Calculated properties

[PET-OMAD-S (machine-learned potential)] La2RhGa (P21/m), (010) surface, 5.9 Å film: E_surf = 0.8 J/m2
[HISS] La2CuSi (R3m), (11-20) surface, 4.2 Å film: computed VBM–CBM gap = 0.0 eV
[AM05] M'-LuTaO4, Pd_Lu center, 1 in 4: total magnetization of the cell = 1 μ_B, largest on-site spin moment = 0.553 μ_B
[r2SCAN] VRh (P4/mmm), (101) surface, 10.8 Å film (remark: doubtful: the cells may differ in a second way, such as a distortion that only some of them made, so their differences needn't come from the stated change): work function = 4.5 eV
[PBEsol] Cu3AsSe4 (I-42m), P substituting for Cu (site 2 of 2), 1 in 12: ΔE_sub = 1.7 eV
[r2SCAN] Zn2HgS3 (Cmc21): θD^el = 267.1 K
[LDA] Ga3AlSeTe5 (Cm), (010) surface, 8.3 Å film (remark: doubtful: it includes the strain energy of another functional's geometry): E_surf = 0.4 J/m2
[PBEsol] BaTa2O6 (P4/mmm), neutral V_O center (2-fold site), 36-atom cell (remark: doubtful: the moment doesn't fit the electron count, so bands are partly filled on this k-mesh): total magnetization of the cell = 1.403 μ_B, largest on-site spin moment = 0.105 μ_B